| crystal | symmetry | functional | formation energy [eV per atom] |
|---|---|---|---|
| CaAgInSi2 | No. 119 | rev-vdW-DF2 | -0.16 |
| TaRuIrRh | No. 47 | r2SCAN | -0.56 |